With r2SCAN+rVV10, we obtain for cubic GeTe(100) with a tetragonal Mo₂B(211) overlayer a minimum atom–atom distance between film and substrate of 2.11 angstrom and a potential step due to the interface dipole of 0.380 eV.
Calculations on P4/nmm CuMnAs(110) on Cmcm BaPdS2(110) with r2SCAN+rVV10 yield a minimum atom–atom distance between film and substrate of 2.29 angstrom and a potential step due to the interface dipole of 1.26 eV.
Calculations on hexagonal MoSe₂(0001) with a hexagonal V₂AlC(0001) overlayer with r2SCAN+rVV10 yield a minimum atom–atom distance between film and substrate of 2.41 angstrom and a potential step due to the interface dipole of 0.370 eV.
Calculations on Pm-3m Ni3Ge(111) on P63/mmc WSe2(0001) with r2SCAN+rVV10 yield a minimum atom–atom distance between film and substrate of 2.50 angstrom and a potential step due to the interface dipole of 0.730 eV.
Calculations on wurtz-stannite Cu₂HgSiSe₄(010) with a hexagonal Zr(101̄0) overlayer, coincidence cell 2 with r2SCAN+rVV10 yield a minimum atom–atom distance between film and substrate of 2.57 angstrom and a potential step due to the interface dipole of -0.962 eV.
With r2SCAN+rVV10, we obtain for monoclinic CaTiSiO₅(100) with a MAX-phase Ti₂AlN(101̄0) overlayer a minimum atom–atom distance between film and substrate of 1.86 angstrom and a potential step due to the interface dipole of 0.264 eV.
With r2SCAN+rVV10, we obtain for tetragonal CdZnTe₂(100) [zincblende (110)] with an AlB2-type YSi₂(112̄0) overlayer, coincidence cell 3 a minimum atom–atom distance between film and substrate of 2.73 angstrom and a potential step due to the interface dipole of -0.740 eV.
With r2SCAN+rVV10, we obtain for rhombohedral NaYS₂(101̄4) with a hexagonal Ru(101̄0) overlayer, coincidence cell 2 a minimum atom–atom distance between film and substrate of 2.45 angstrom and a potential step due to the interface dipole of 1.65 eV.